{"compound": "Co4Pt5Cu", "space_group": "P4/mmm, #123", "method": "EAM (force field)", "elastic tensor component C44 [GPa]": 94.26, "ν_VRH": 0.371, "polycrystalline P-wave velocity [km/s]": 4.356, "polycrystalline transverse sound velocity [km/s]": 1.970, "Debye temperature (elastic) [K]": 282.3}
{"compound": "InSbTe2", "space_group": "C2/m, #12", "method": "PET-MAD-S 1.6 (machine-learned potential)", "remark": "without LO-TO splitting", "highest Γ-point phonon frequency [cm-1]": 169}
{"compound": "LiCaBN2", "space_group": "I-4m2", "method": "PET-OMAD-S (machine-learned potential)", "E_form [eV/atom]": -1.0}
{"compound": "AuCu2Al3", "space_group": "P4/mmm, #123", "method": "EAM (force field)", "remark": "without LO-TO splitting", "highest Γ-point phonon frequency [cm-1]": 279}
{"compound": "CoSn2", "space_group": "I4/mcm, #140", "system": "(100) plane strained biaxially by +1.6%, remaining dimensions unchanged", "method": "SevenNet-l3i5 (machine-learned potential)", "E_strain [meV atom⁻¹]": 5.864, "mean in-plane normal stress in the tension-positive convention [GPa]": 2.989}
{"compound": "ThCuPO", "space_group": "P4/nmm, #129", "system": "under biaxial strain of +1% in the (110) plane", "method": "PBEsol", "589 nm reflectivity [%]": 43.74, "index of refraction at 589 nm": 4.397, "extinction coefficient at 589 nm": 1.461, "index of refraction at 193 nm": 2.392, "extinction coefficient at 193 nm": 2.275}
{"compound": "RhCo4Ga5", "space_group": "P4/mmm, #123", "method": "PBEsol", "elastic tensor component C13 [GPa]": 166.2, "elastic tensor component C33 [GPa]": 280.6, "elastic tensor component C44 [GPa]": 114.1, "largest on-site spin moment [μ_B]": 0.195, "ν_VRH": 0.337}
{"compound": "RuIn3", "space_group": "P42/mnm, #136", "system": "under biaxial strain of +1.5% in the (110) plane", "method": "r²SCAN", "V/N [Å³/atom]": 23}
{"compound": "Zr4Pt7Ge6", "space_group": "Im-3m, #229", "method": "PET-OMAD-S (machine-learned potential)", "V/N [Å³/atom]": 17}
{"compound": "δ-VPO5", "system": "+2% [001] uniaxial strain, lateral dimensions fixed", "method": "r2SCAN+D3(BJ)", "conduction-band effective mass [m0]": 2.90}
{"compound": "Hf2Ag2ZnF14", "space_group": "C2/m, #12", "method": "r²SCAN", "E_form [eV/atom]": -3.0}
{"compound": "TaO2", "space_group": "P21/c, #14", "method": "LDA", "electronic density of states near the Fermi level (within about 0.4 eV) [states/eV per atom]": 0.191}
{"compound": "cubic SrSi2", "method": "PET-OMAD-S (machine-learned potential)", "remark": "without LO-TO splitting", "highest Γ-point phonon frequency [cm-1]": 419}
{"compound": "Bi2Ta2O7", "space_group": "Fd-3m", "method": "optB86b-vdW", "remark": "doubtful: it includes the strain energy of another functional's geometry", "E_form [eV/atom]": -2.2}
{"compound": "GeGaPSe", "space_group": "P3m1, #156", "method": "SCAN", "conduction-band effective mass [m0]": 0.26}
{"compound": "GeBi2Te4", "space_group": "I-4m2, #119", "method": "r2SCAN+rVV10", "calculated band gap [eV]": 0.0, "expt.": "GeBi2Te4 (R-3m): band gap 0.2 eV (0 K)"}
{"compound": "ordered ZnTe0.5S0.25Se0.25", "space_group": "Cm, #8", "method": "HSE06", "remark": "doubtful: it includes the strain energy of another functional's geometry", "E_form [eV/atom]": -0.7}
{"compound": "ordered Mg0.5Zn1.5CoSi", "space_group": "P3m1, #156", "method": "PET-OMat-S (machine-learned potential)", "E_form [eV/atom]": -0.2}
{"compound": "CaPtGa6", "space_group": "P4/mmm, #123", "system": "under biaxial strain of -0.5% in the (001) plane", "method": "PET-OMAD-S (machine-learned potential)", "V/N [Å³/atom]": 19}
{"compound": "weberite-type La3NbO7", "space_group": "Pnma, #62", "system": "under biaxial strain of -1.2% in the (100) plane", "method": "HSE06", "calculated E_g^dir [eV]": 4.437, "harmonic average of the effective mass of holes over crystal directions [m0]": 2.115}
{"compound": "Cd2YPt", "space_group": "Cmcm, #63", "method": "PBEsol", "E_form [eV/atom]": -0.7}
{"compound": "C9H6CrO3", "space_group": "P21/m, #11", "method": "LDA", "remark": "doubtful", "harmonic average of the effective mass of holes over crystal directions [m0]": 8.387}
{"compound": "Pt3Pd2In", "space_group": "Fddd, #70", "system": "under biaxial strain of -2% in the (001) plane", "method": "PBEsol", "V/N [Å³/atom]": 15}
{"compound": "Mg2CuAlS4", "space_group": "I-42m, #121", "system": "same cell size and shape as Mg2CuAlSe4", "method": "HSE06", "calculated band gap [eV]": 2.8}